Relaxed structures from a DFT study of the reaction P2(g) → P2* (adsorption of a growth species) on clean InP(111)A-2×2

They can include metastable forms and reference structures, such as a clean host or a free molecule. Learned potentials proposed many of the starting structures, and made any amorphous part.

A slab (H9In45P50), relaxed in r2SCAN+rVV10 with the first 33 atoms held:
104
Lattice="14.4172 0 0 7.2086 12.4857 0 0 0 27.5" pbc="T T F"
H 7.209 0 6
H 3.604 2.081 6
H 10.813 2.081 6
H 14.417 4.162 6
H 3.604 6.243 6
H 10.813 6.243 6
H 7.209 8.324 6
H 10.813 10.405 6
H 18.022 10.405 6
P 0 0 7.43
P 7.209 0 7.43
P 3.604 2.081 7.43
P 10.813 2.081 7.43
P 7.209 4.162 7.43
P 14.417 4.162 7.43
P 3.604 6.243 7.43
P 10.813 6.243 7.43
P 7.209 8.324 7.43
P 14.417 8.324 7.43
P 10.813 10.405 7.43
P 18.022 10.405 7.43
In 2.403 0 8.28
In 9.611 0 8.28
In 6.007 2.081 8.28
In 13.216 2.081 8.28
In 2.403 4.162 8.28
In 9.611 4.162 8.28
In 6.007 6.243 8.28
In 13.216 6.243 8.28
In 9.611 8.324 8.28
In 16.82 8.324 8.28
In 6.007 10.405 8.28
In 13.216 10.405 8.28
P 2.464 0.015 10.845
P 5.965 2.023 10.827
P 9.683 4.169 10.827
P 16.791 4.165 10.791
P 13.172 6.198 10.845
P 5.988 6.276 10.829
P 16.877 8.31 10.832
P 9.623 8.351 10.791
P 5.99 10.348 10.832
P 16.827 12.474 10.794
P 13.201 2.141 10.85
P 13.172 10.448 10.85
In 12.053 0 11.611
In 8.398 2.102 11.567
In 4.795 4.153 11.597
In 8.424 6.248 11.596
In 15.589 6.261 11.643
In 8.408 10.439 11.643
In 15.6 10.37 11.611
In 1.202 2.067 11.685
In 12.026 8.317 11.686
In 4.804 0.002 11.845
In 12.014 4.165 11.844
In 4.814 8.309 11.789
P 8.394 2.11 14.109
P 4.734 4.156 14.135
P 8.451 6.302 14.135
P 15.59 6.226 14.204
P 8.44 10.421 14.204
P 15.629 10.383 14.165
P 19.237 12.465 14.165
P 1.277 2.107 14.255
P 4.826 8.29 14.309
P 11.954 8.271 14.255
P 4.812 0.008 14.387
P 12.005 4.161 14.386
In 7.166 4.235 14.829
In 0.028 0.029 15.015
In 7.289 0.016 15.015
In 10.761 2.019 15.015
In 14.379 8.315 15.015
In 17.974 6.2 15.117
In 7.27 8.343 15.118
In 18.022 10.403 15.061
In 14.453 4.144 15.179
In 10.812 10.365 15.179
In 3.667 2.143 15.292
In 10.727 6.219 15.292
P 7.063 4.414 17.313
P 7.368 0.198 17.603
P 10.562 2.043 17.603
P 14.396 8.269 17.63
P 17.86 10.685 17.628
P 7.267 12.477 17.63
P 17.814 6.038 17.708
In 5.825 6.558 17.71
P 7.49 8.401 17.708
In 13.099 2.113 17.835
P 14.599 4.12 17.773
In 16.963 8.362 17.766
P 10.759 10.227 17.773
In 20.321 10.301 17.766
In 13.247 10.522 17.834
In 2.692 0.084 17.901
P 3.545 2.411 17.872
In 12.999 6.036 17.901
P 10.557 6.46 17.872
In 6.075 2.32 18.375
In 9.372 4.224 18.375
P 9.173 0.759 18.912
P 8.209 2.43 19.989

A slab (H9In45P50), relaxed in r2SCAN+rVV10 with the first 33 atoms held:
104
Lattice="14.4172 0 0 7.2086 12.4857 0 0 0 27.5" pbc="T T F"
H 7.209 0 6
H 3.604 2.081 6
H 10.813 2.081 6
H 14.417 4.162 6
H 3.604 6.243 6
H 10.813 6.243 6
H 7.209 8.324 6
H 10.813 10.405 6
H 18.022 10.405 6
P 0 0 7.43
P 7.209 0 7.43
P 3.604 2.081 7.43
P 10.813 2.081 7.43
P 7.209 4.162 7.43
P 14.417 4.162 7.43
P 3.604 6.243 7.43
P 10.813 6.243 7.43
P 7.209 8.324 7.43
P 14.417 8.324 7.43
P 10.813 10.405 7.43
P 18.022 10.405 7.43
In 2.403 0 8.28
In 9.611 0 8.28
In 6.007 2.081 8.28
In 13.216 2.081 8.28
In 2.403 4.162 8.28
In 9.611 4.162 8.28
In 6.007 6.243 8.28
In 13.216 6.243 8.28
In 9.611 8.324 8.28
In 16.82 8.324 8.28
In 6.007 10.405 8.28
In 13.216 10.405 8.28
P 2.458 -0.001 10.834
P 5.968 2.025 10.825
P 13.19 2.121 10.843
P 9.679 4.168 10.825
P 16.802 4.159 10.792
P 13.188 6.194 10.834
P 5.975 6.297 10.835
P 9.622 8.338 10.791
P 16.873 8.327 10.844
P 13.194 10.447 10.843
P 20.394 10.36 10.844
P 16.829 12.47 10.801
In 1.193 2.057 11.647
In 8.401 2.096 11.568
In 4.81 4.16 11.597
In 8.409 6.238 11.597
In 15.606 6.261 11.638
In 12.039 8.319 11.647
In 8.4 10.424 11.638
In 12.037 0 11.674
In 15.607 10.385 11.674
In 12.023 4.159 11.809
In 19.219 8.329 11.824
In 12.011 12.476 11.808
P 8.394 2.109 14.11
P 4.754 4.161 14.139
P 8.435 6.287 14.139
P 11.986 0.043 14.241
P 1.234 2.074 14.208
P 15.619 6.215 14.196
P 12.003 8.291 14.207
P 8.434 10.39 14.196
P 15.594 10.451 14.241
P 12.03 4.185 14.336
P 11.985 12.483 14.335
P 19.205 8.354 14.353
In 7.183 4.206 14.849
In 14.423 8.31 15.012
In 7.217 12.473 15.013
In 7.203 0.106 15.114
In 10.724 2.137 15.115
In 14.469 4.125 15.148
In 3.586 6.208 15.116
In 7.247 8.323 15.116
In 10.818 10.34 15.147
In 3.614 2.12 15.176
In 10.773 6.254 15.176
In 17.98 10.476 15.193
P 7.174 4.22 17.38
P 10.806 1.287 17.581
P 14.453 8.163 17.616
P 15.107 12.096 17.58
P 7.33 12.374 17.616
P 14.73 4.028 17.743
P 3.478 5.889 17.695
P 7.577 8.257 17.695
P 10.773 10.065 17.743
In 13.199 2.06 17.835
P 3.577 2.236 17.757
In 13.143 5.944 17.83
P 10.691 6.345 17.756
In 5.908 6.414 17.752
In 17.033 8.225 17.823
In 5.985 10.171 17.823
In 13.242 10.41 17.834
P 17.928 10.565 17.795
In 9.907 12.398 17.829
In 6.05 2.076 18.112
In 9.592 4.125 18.113
P 7.813 0.853 19.424
P 9.774 1.986 19.423

A slab (H9In45P50), relaxed in r2SCAN+rVV10 with the first 33 atoms held:
104
Lattice="14.4172 0 0 7.2086 12.4857 0 0 0 27.5" pbc="T T F"
H 7.209 0 6
H 3.604 2.081 6
H 10.813 2.081 6
H 14.417 4.162 6
H 3.604 6.243 6
H 10.813 6.243 6
H 7.209 8.324 6
H 10.813 10.405 6
H 18.022 10.405 6
P 0 0 7.43
P 7.209 0 7.43
P 3.604 2.081 7.43
P 10.813 2.081 7.43
P 7.209 4.162 7.43
P 14.417 4.162 7.43
P 3.604 6.243 7.43
P 10.813 6.243 7.43
P 7.209 8.324 7.43
P 14.417 8.324 7.43
P 10.813 10.405 7.43
P 18.022 10.405 7.43
In 2.403 0 8.28
In 9.611 0 8.28
In 6.007 2.081 8.28
In 13.216 2.081 8.28
In 2.403 4.162 8.28
In 9.611 4.162 8.28
In 6.007 6.243 8.28
In 13.216 6.243 8.28
In 9.611 8.324 8.28
In 16.82 8.324 8.28
In 6.007 10.405 8.28
In 13.216 10.405 8.28
P 2.466 0 10.842
P 9.604 0.004 10.799
P 5.954 2.033 10.838
P 13.188 2.142 10.834
P 9.674 4.166 10.84
P 16.813 4.172 10.798
P 13.175 6.2 10.839
P 5.995 6.273 10.823
P 9.61 8.332 10.802
P 16.876 8.322 10.824
P 5.976 10.351 10.82
P 13.201 10.456 10.849
In 12.039 0 11.603
In 1.193 2.066 11.625
In 8.378 2.109 11.601
In 4.814 4.17 11.644
In 8.408 6.229 11.644
In 15.597 6.272 11.628
In 12.031 8.333 11.645
In 8.388 10.429 11.632
In 15.626 10.381 11.657
In 12.016 4.169 11.833
In 4.813 8.302 11.77
In 12.018 12.478 11.839
P 19.209 12.477 14.148
P 1.218 2.108 14.181
P 8.348 2.097 14.165
P 4.753 4.191 14.204
P 8.425 6.273 14.203
P 15.597 6.262 14.184
P 11.985 8.337 14.206
P 8.37 10.405 14.185
P 15.747 10.379 14.218
P 4.82 8.28 14.263
P 12.016 4.177 14.376
P 12.034 12.473 14.384
In 14.403 0.035 15.001
In 10.744 2.034 14.969
In 7.167 4.211 15.001
In 14.405 8.357 15.014
In 3.59 2.123 15.134
In 14.481 4.182 15.138
In 17.962 6.26 15.145
In 10.736 10.372 15.127
In 14.524 12.434 15.057
In 10.781 6.293 15.188
In 7.223 8.325 15.171
In 18.154 10.413 15.252
P 10.796 2.063 17.564
P 7.118 4.277 17.603
P 14.367 8.324 17.627
In 20.063 10.319 17.572
P 21.591 12.475 17.598
P 3.365 2.39 17.717
P 14.769 4.255 17.724
P 17.779 6.244 17.733
P 10.486 10.141 17.711
P 14.377 12.47 17.693
In 2.523 0.034 17.807
In 13.296 2.256 17.774
In 13.076 6.083 17.827
In 5.833 6.551 17.811
P 10.629 6.575 17.778
P 7.412 8.445 17.754
In 16.942 8.627 17.839
In 12.938 10.395 17.818
In 5.826 2.117 17.87
In 9.656 4.264 17.902
P 17.506 11.088 17.922
P 15.947 12.228 19.266
P 9.776 1.587 19.48

A slab (H9In45P50), relaxed in r2SCAN+rVV10 with the first 33 atoms held:
104
Lattice="14.4172 0 0 7.2086 12.4857 0 0 0 27.5" pbc="T T F"
H 7.209 0 6
H 3.604 2.081 6
H 10.813 2.081 6
H 14.417 4.162 6
H 3.604 6.243 6
H 10.813 6.243 6
H 7.209 8.324 6
H 10.813 10.405 6
H 18.022 10.405 6
P 0 0 7.43
P 7.209 0 7.43
P 3.604 2.081 7.43
P 10.813 2.081 7.43
P 7.209 4.162 7.43
P 14.417 4.162 7.43
P 3.604 6.243 7.43
P 10.813 6.243 7.43
P 7.209 8.324 7.43
P 14.417 8.324 7.43
P 10.813 10.405 7.43
P 18.022 10.405 7.43
In 2.403 0 8.28
In 9.611 0 8.28
In 6.007 2.081 8.28
In 13.216 2.081 8.28
In 2.403 4.162 8.28
In 9.611 4.162 8.28
In 6.007 6.243 8.28
In 13.216 6.243 8.28
In 9.611 8.324 8.28
In 16.82 8.324 8.28
In 6.007 10.405 8.28
In 13.216 10.405 8.28
P 2.461 0.006 10.836
P 9.616 0 10.799
P 5.983 2.032 10.837
P 13.189 2.137 10.84
P 2.403 4.156 10.8
P 9.68 4.158 10.838
P 13.188 6.188 10.837
P 5.962 6.29 10.827
P 9.612 8.322 10.797
P 16.869 8.319 10.834
P 5.981 10.355 10.833
P 13.193 10.465 10.83
In 12.042 0.003 11.629
In 8.403 2.099 11.634
In 4.825 4.156 11.638
In 8.385 6.217 11.594
In 15.608 6.251 11.637
In 12.046 8.331 11.606
In 8.403 10.427 11.626
In 15.612 10.386 11.635
In 15.607 2.063 11.652
In 4.806 0.003 11.815
In 12.022 4.163 11.843
In 19.215 8.327 11.803
P 8.361 6.252 14.144
P 8.427 2.058 14.194
P 15.605 2.12 14.207
P 4.79 4.152 14.197
P 15.629 6.208 14.192
P 12.027 8.352 14.157
P 8.427 10.397 14.181
P 15.623 10.404 14.187
P 19.226 12.484 14.184
P 4.809 0.013 14.34
P 19.202 8.329 14.324
P 12.007 4.183 14.384
In 0.017 0.006 15.003
In 7.207 4.143 15
In 10.743 6.337 15.001
In 14.434 8.293 15.012
In 10.808 2.034 15.137
In 3.564 2.113 15.149
In 3.586 6.203 15.136
In 7.228 8.333 15.094
In 10.808 10.375 15.122
In 17.998 10.451 15.135
In 14.464 12.47 15.138
In 14.447 4.191 15.231
P 7.176 4.132 17.614
P 10.954 6.193 17.56
P 14.493 8.291 17.578
P 7.236 12.457 17.606
P 10.713 1.746 17.72
P 3.475 2.276 17.742
P 3.478 5.984 17.723
P 7.549 8.294 17.666
P 10.736 10.094 17.706
P 17.934 10.663 17.723
P 14.762 12.456 17.719
In 5.928 1.852 17.803
In 13.173 2.23 17.839
In 9.709 4.02 17.805
P 14.846 4.066 17.772
In 5.931 6.404 17.787
In 17.047 8.336 17.793
In 5.97 10.225 17.778
In 13.211 10.492 17.832
In 9.804 12.421 17.807
In 13.408 6.049 18.386
P 10.539 7.446 19.382
P 12.243 7.097 20.446

A slab (H9In45P50), relaxed in r2SCAN+rVV10 with the first 33 atoms held:
104
Lattice="14.4172 0 0 7.2086 12.4857 0 0 0 27.5" pbc="T T F"
H 7.209 0 6
H 3.604 2.081 6
H 10.813 2.081 6
H 14.417 4.162 6
H 3.604 6.243 6
H 10.813 6.243 6
H 7.209 8.324 6
H 10.813 10.405 6
H 18.022 10.405 6
P 0 0 7.43
P 7.209 0 7.43
P 3.604 2.081 7.43
P 10.813 2.081 7.43
P 7.209 4.162 7.43
P 14.417 4.162 7.43
P 3.604 6.243 7.43
P 10.813 6.243 7.43
P 7.209 8.324 7.43
P 14.417 8.324 7.43
P 10.813 10.405 7.43
P 18.022 10.405 7.43
In 2.403 0 8.28
In 9.611 0 8.28
In 6.007 2.081 8.28
In 13.216 2.081 8.28
In 2.403 4.162 8.28
In 9.611 4.162 8.28
In 6.007 6.243 8.28
In 13.216 6.243 8.28
In 9.611 8.324 8.28
In 16.82 8.324 8.28
In 6.007 10.405 8.28
In 13.216 10.405 8.28
P 2.452 0.005 10.834
P 9.612 0.002 10.796
P 5.961 2.034 10.827
P 13.188 2.137 10.837
P 9.68 4.166 10.838
P 16.82 4.169 10.8
P 13.188 6.187 10.84
P 5.984 6.292 10.836
P 9.616 8.325 10.799
P 16.878 8.318 10.836
P 5.984 10.345 10.83
P 13.19 10.455 10.833
In 8.384 2.108 11.595
In 15.608 2.072 11.636
In 4.825 4.168 11.638
In 8.404 6.226 11.634
In 12.042 8.322 11.629
In 8.402 10.423 11.634
In 15.613 10.383 11.626
In 19.254 12.48 11.606
In 15.606 6.261 11.652
In 12.021 4.161 11.844
In 4.806 8.321 11.815
In 12.007 12.483 11.803
P 8.361 2.072 14.144
P 15.629 2.116 14.192
P 4.79 4.172 14.197
P 15.606 6.205 14.207
P 8.427 6.266 14.194
P 12.017 8.325 14.184
P 8.414 10.407 14.187
P 15.635 10.413 14.181
P 19.236 12.457 14.158
P 4.81 8.31 14.34
P 11.993 12.48 14.324
P 12.008 4.14 14.384
In 14.434 0.032 15.012
In 10.743 1.986 15.002
In 7.207 4.181 15
In 14.434 8.318 15.004
In 3.586 2.12 15.136
In 17.982 6.209 15.15
In 10.807 6.288 15.136
In 7.257 8.34 15.138
In 10.79 10.357 15.136
In 18.016 10.433 15.121
In 14.436 12.477 15.094
In 14.448 4.134 15.23
P 0.075 0.035 17.579
P 10.952 2.131 17.562
P 7.176 4.195 17.614
P 14.445 8.355 17.606
P 7.548 0.031 17.666
P 3.479 2.34 17.722
P 17.891 6.047 17.743
P 10.714 6.578 17.72
P 7.553 8.356 17.72
P 10.724 10.147 17.722
P 17.945 10.715 17.705
In 5.932 1.922 17.787
In 9.709 4.304 17.805
P 14.847 4.26 17.77
In 13.173 6.095 17.839
In 5.926 6.474 17.802
In 17.013 8.388 17.807
In 6.002 10.318 17.832
In 13.177 10.586 17.777
In 9.837 12.473 17.793
In 13.408 2.277 18.385
P 10.542 0.881 19.386
P 12.246 1.232 20.448

A slab (H9In45P50), relaxed in r2SCAN+rVV10 with the first 33 atoms held:
104
Lattice="14.4172 0 0 7.2086 12.4857 0 0 0 27.5" pbc="T T F"
H 7.209 0 6
H 3.604 2.081 6
H 10.813 2.081 6
H 14.417 4.162 6
H 3.604 6.243 6
H 10.813 6.243 6
H 7.209 8.324 6
H 10.813 10.405 6
H 18.022 10.405 6
P 0 0 7.43
P 7.209 0 7.43
P 3.604 2.081 7.43
P 10.813 2.081 7.43
P 7.209 4.162 7.43
P 14.417 4.162 7.43
P 3.604 6.243 7.43
P 10.813 6.243 7.43
P 7.209 8.324 7.43
P 14.417 8.324 7.43
P 10.813 10.405 7.43
P 18.022 10.405 7.43
In 2.403 0 8.28
In 9.611 0 8.28
In 6.007 2.081 8.28
In 13.216 2.081 8.28
In 2.403 4.162 8.28
In 9.611 4.162 8.28
In 6.007 6.243 8.28
In 13.216 6.243 8.28
In 9.611 8.324 8.28
In 16.82 8.324 8.28
In 6.007 10.405 8.28
In 13.216 10.405 8.28
P 5.978 2.032 10.836
P 13.186 2.13 10.834
P 9.669 4.161 10.834
P 16.818 4.162 10.799
P 13.187 6.194 10.833
P 5.975 6.293 10.833
P 9.611 8.323 10.799
P 16.879 8.327 10.833
P 5.978 10.356 10.836
P 13.189 10.457 10.833
P 9.671 12.483 10.833
P 16.818 12.484 10.802
In 12.036 0 11.633
In 1.191 2.057 11.627
In 8.399 2.1 11.633
In 4.827 4.162 11.632
In 8.395 6.222 11.628
In 15.608 6.266 11.627
In 12.038 8.326 11.628
In 8.399 10.423 11.633
In 15.606 10.383 11.639
In 4.806 0 11.814
In 12.014 4.162 11.811
In 4.806 8.324 11.814
P 1.206 2.085 14.18
P 8.414 2.069 14.193
P 4.791 4.161 14.188
P 8.412 6.249 14.181
P 15.626 6.237 14.181
P 12.004 8.327 14.181
P 8.416 10.392 14.189
P 15.619 10.405 14.197
P 19.21 12.483 14.193
P 4.806 0 14.338
P 12.017 4.167 14.332
P 4.806 8.324 14.338
In 7.205 4.161 15.008
In 14.41 8.311 15.024
In 7.209 12.483 15.009
In 3.579 2.116 15.131
In 10.796 2.052 15.123
In 14.466 4.164 15.12
In 17.998 6.206 15.134
In 10.792 6.285 15.122
In 7.252 8.319 15.132
In 10.793 10.366 15.134
In 17.995 10.438 15.138
In 14.46 12.48 15.138
P 7.197 4.154 17.612
P 14.402 8.301 17.629
P 7.205 12.474 17.613
P 10.666 1.83 17.725
P 3.447 2.336 17.716
P 14.744 4.155 17.683
P 17.866 5.98 17.718
P 10.645 6.52 17.685
P 7.509 8.316 17.717
P 10.661 10.14 17.718
P 17.867 10.657 17.722
P 14.715 12.479 17.723
In 5.908 1.913 17.792
In 13.148 2.238 17.797
In 9.779 4.181 17.794
In 5.911 6.396 17.791
In 16.987 8.318 17.798
In 5.911 10.235 17.792
In 13.127 10.547 17.799
In 9.79 12.479 17.791
In 13.108 6.052 17.866
P 12.388 4.768 20.596
P 11.435 3.111 20.697

A slab (H9In45P50), relaxed in r2SCAN+rVV10 with the first 33 atoms held:
104
Lattice="14.4172 0 0 7.2086 12.4857 0 0 0 27.5" pbc="T T F"
H 7.209 0 6
H 3.604 2.081 6
H 10.813 2.081 6
H 14.417 4.162 6
H 3.604 6.243 6
H 10.813 6.243 6
H 7.209 8.324 6
H 10.813 10.405 6
H 18.022 10.405 6
P 0 0 7.43
P 7.209 0 7.43
P 3.604 2.081 7.43
P 10.813 2.081 7.43
P 7.209 4.162 7.43
P 14.417 4.162 7.43
P 3.604 6.243 7.43
P 10.813 6.243 7.43
P 7.209 8.324 7.43
P 14.417 8.324 7.43
P 10.813 10.405 7.43
P 18.022 10.405 7.43
In 2.403 0 8.28
In 9.611 0 8.28
In 6.007 2.081 8.28
In 13.216 2.081 8.28
In 2.403 4.162 8.28
In 9.611 4.162 8.28
In 6.007 6.243 8.28
In 13.216 6.243 8.28
In 9.611 8.324 8.28
In 16.82 8.324 8.28
In 6.007 10.405 8.28
In 13.216 10.405 8.28
P 9.611 0.002 10.799
P 5.975 2.031 10.833
P 13.187 2.13 10.833
P 9.668 4.163 10.834
P 16.818 4.163 10.799
P 13.186 6.194 10.834
P 5.978 6.292 10.836
P 9.61 8.326 10.802
P 16.88 8.327 10.833
P 5.98 10.353 10.833
P 13.187 10.454 10.836
P 9.67 12.483 10.833
In 1.192 2.058 11.627
In 8.395 2.102 11.628
In 4.827 4.162 11.632
In 8.399 6.224 11.633
In 15.608 6.267 11.627
In 12.036 8.324 11.633
In 8.397 10.427 11.639
In 15.608 10.387 11.633
In 19.247 12.483 11.628
In 4.806 -0.001 11.814
In 12.014 4.161 11.81
In 4.807 8.324 11.814
P 1.209 2.087 14.18
P 8.412 2.075 14.181
P 4.791 4.163 14.188
P 15.623 6.239 14.18
P 8.414 6.255 14.192
P 12.001 8.326 14.193
P 8.41 10.405 14.197
P 15.625 10.417 14.189
P 19.213 12.482 14.182
P 4.806 -0.001 14.338
P 12.018 4.156 14.332
P 4.807 8.323 14.338
In 14.41 0.012 15.024
In 7.205 4.162 15.008
In 14.418 8.327 15.009
In 7.252 0.004 15.132
In 10.791 2.038 15.122
In 3.581 2.117 15.133
In 14.467 4.159 15.119
In 17.996 6.207 15.132
In 10.796 6.271 15.122
In 7.251 8.329 15.138
In 10.787 10.37 15.139
In 18.002 10.443 15.134
P 14.403 0.025 17.63
P 7.197 4.172 17.612
P 14.414 8.338 17.613
P 7.509 0.009 17.717
P 10.644 1.805 17.688
P 3.45 2.344 17.717
P 14.746 4.17 17.681
P 17.863 5.987 17.716
P 10.667 6.494 17.723
P 7.506 8.331 17.723
P 10.658 10.151 17.723
P 17.871 10.67 17.718
In 2.57 0.005 17.798
In 5.912 1.929 17.791
In 9.778 4.142 17.793
In 13.149 6.086 17.796
In 5.908 6.411 17.792
In 16.999 8.33 17.791
In 20.337 10.262 17.799
In 13.12 10.574 17.793
In 13.108 2.273 17.866
P 12.405 3.576 20.593
P 11.456 5.236 20.694

A slab (H9In45P50), relaxed in r2SCAN+rVV10 with the first 33 atoms held:
104
Lattice="14.4172 0 0 7.2086 12.4857 0 0 0 27.5" pbc="T T F"
H 7.209 0 6
H 3.604 2.081 6
H 10.813 2.081 6
H 14.417 4.162 6
H 3.604 6.243 6
H 10.813 6.243 6
H 7.209 8.324 6
H 10.813 10.405 6
H 18.022 10.405 6
P 0 0 7.43
P 7.209 0 7.43
P 3.604 2.081 7.43
P 10.813 2.081 7.43
P 7.209 4.162 7.43
P 14.417 4.162 7.43
P 3.604 6.243 7.43
P 10.813 6.243 7.43
P 7.209 8.324 7.43
P 14.417 8.324 7.43
P 10.813 10.405 7.43
P 18.022 10.405 7.43
In 2.403 0 8.28
In 9.611 0 8.28
In 6.007 2.081 8.28
In 13.216 2.081 8.28
In 2.403 4.162 8.28
In 9.611 4.162 8.28
In 6.007 6.243 8.28
In 13.216 6.243 8.28
In 9.611 8.324 8.28
In 16.82 8.324 8.28
In 6.007 10.405 8.28
In 13.216 10.405 8.28
P 2.467 0.005 10.842
P 5.977 2.026 10.834
P 13.179 2.129 10.83
P 9.671 4.172 10.83
P 16.808 4.166 10.796
P 13.19 6.202 10.831
P 5.978 6.288 10.836
P 9.616 8.326 10.799
P 16.877 8.332 10.839
P 5.992 10.34 10.826
P 13.175 10.443 10.849
P 16.818 12.48 10.797
In 8.403 2.105 11.609
In 15.598 2.063 11.626
In 4.816 4.157 11.616
In 8.401 6.232 11.635
In 15.606 6.27 11.635
In 8.409 10.425 11.635
In 15.596 10.388 11.642
In 19.253 12.466 11.604
In 12.027 8.311 11.669
In 12.018 4.173 11.802
In 4.807 8.321 11.814
In 12.022 12.484 11.833
P 19.214 12.457 14.144
P 8.457 2.114 14.159
P 15.596 2.096 14.18
P 4.767 4.149 14.164
P 8.41 6.268 14.189
P 15.626 6.254 14.191
P 11.967 8.265 14.234
P 8.438 10.399 14.192
P 15.605 10.413 14.212
P 12.03 4.193 14.319
P 4.807 8.327 14.338
P 4.818 0.004 14.377
In 7.186 4.178 14.958
In 14.383 8.318 15.03
In 21.615 12.475 14.992
In 7.295 0.062 15.079
In 3.546 2.118 15.126
In 10.857 2.06 15.071
In 14.463 4.185 15.14
In 3.587 6.204 15.125
In 7.252 8.339 15.141
In 10.813 10.346 15.149
In 17.992 10.441 15.132
In 10.739 6.215 15.247
P 7.153 4.197 17.518
P 10.745 1.675 17.578
P 14.385 8.292 17.638
P 7.198 12.465 17.592
P 3.319 2.333 17.709
P 14.71 4.184 17.724
P 3.443 5.959 17.707
P 7.476 8.355 17.729
P 10.685 10.127 17.737
P 17.81 10.646 17.717
P 7.393 0.126 17.768
In 5.781 2.086 17.818
In 13.149 2.233 17.754
In 13.04 6.044 17.847
P 10.566 6.312 17.829
In 5.893 6.428 17.785
In 16.976 8.29 17.795
In 20.281 10.264 17.795
In 9.765 12.443 17.795
In 13.143 10.531 17.86
In 9.683 3.916 18.084
P 7.982 0.824 20.056
P 8.802 2.584 20.354
